DFT results

SevenNet-0 (machine-learned potential) run on NbCu in R-3m finished: elastic constant C11 = 153.2 GPa, elastic constant C12 = 134.8 GPa, elastic constant C13 = 105.2 GPa, elastic constant C33 = 274.9 GPa, elastic constant C44 = 30.42 GPa
PET-OMAD-S (machine-learned potential) run on TaVCSi in R3m finished: elastic constant C11 = 270.5 GPa, elastic constant C12 = 137.3 GPa, elastic constant C13 = 157.6 GPa, elastic constant C33 = 340.4 GPa, elastic constant C44 = -16.62 GPa